Simulation summary

Rh₂Ga₂Cu₃LaO₁₂ in #201 | DD-r²SCANH with spin-orbit coupling | offset of the lowest direct gap above the band gap computed with DD-r²SCANH: 0.08 eV
AuCa₂N in #166 | r²SCANh | calculated energy gap: 1.46 eV
Ga₆PtK in #123, face: (1 0 0) | DFT-r2SCAN | surface energy of the most stable (100) termination: 0.55 J m-2
Ti₅Cu₂O₁₂ in #14 | r²SCAN+U+rVV10 | volume per atom: 10.2 Å^3/atom
ZrMnN₂ in #62 | DFT-HSE06 | volume per atom: 13.4 Å^3/atom
Al₁₃AsP₁₀S₃ in #143 | DFT-r2SCAN | r2SCAN electronic dielectric constant: 6.87
CaAu2O2 in I41/amd, (211) surface | r²SCAN+rVV10 (remark: perhaps lowered by a distortion) | surface formation energy: 0.83 J m-2
Ge₅O₁₂H₄ in #2 | r²SCAN+rVV10 | compression modulus: 175 GPa